Computed values

According to N12, a Sc dopant on a Sr site ($\mathrm{Sc_{Sr}}$) in tetragonal SrTiO$_{3}$ in I4/mcm (substituted fraction x = 1/8) (remark: doubtful) has a cell spin magnetic moment of 0.064 μB and a largest local magnetic moment (spin contribution) of 0.007 μB. At the Hartree-Fock level, the neutral Rb self-interstitial ($\mathrm{Rb_{i}}$) in RbScTe$_{2}$ in P6$_{3}$/mmc (32 atoms/cell) (remark: doubtful: the k-mesh, or the interpolation on it, may be too coarse) shows a cell spin magnetic moment of 0.000 μB and a largest local magnetic moment (spin contribution) of 0.000 μB. According to Hartree-Fock, Ge substituting for P in CaTiP2O8 in C2/m (1 in 6) has a cell spin magnetic moment of 1 μB and a largest local magnetic moment (spin contribution) of 0.866 μB. According to r2SCAN+D3(BJ)-ATM, Pt substituting for Sc in zircon-type ScVO4 in I41/amd (1 in 6) has a cell spin magnetic moment of 1 μB and a largest local magnetic moment (spin contribution) of 0.563 μB. At the HSE level, a Gd dopant on a Ca site ($\mathrm{Gd_{Ca}}$) in orthorhombic CaZrO$_{3}$ (substituted fraction x = 1/8) (remark: doubtful) shows a cell spin magnetic moment of 6.25 μB and a largest local magnetic moment (spin contribution) of 6.921 μB. According to r2SCAN+rVV10, Ti substituting for Cr in HfCrRuAl in F-43m (1 in 8) has a cell spin magnetic moment of 22 μB and a largest local magnetic moment (spin contribution) of 3.268 μB. According to GGA-PBEsol, a Br dopant on an O site ($\mathrm{Br_{O}}$) (next to 4 La) in La$_{2}$Zr$_{2}$O$_{7}$ pyrochlore (substituted fraction x = 1/28) has a cell spin magnetic moment of 1 μB and a largest local magnetic moment (spin contribution) of 0.094 μB. According to GGA-PBEsol, a neutral F-site vacancy ($\mathrm{V_{F}}$) (site 5 of 6) in K$_{2}$AsHF$_{6}$ in P1 (30 atoms/cell) has a cell spin magnetic moment of 1 μB and a largest local magnetic moment (spin contribution) of 0.216 μB.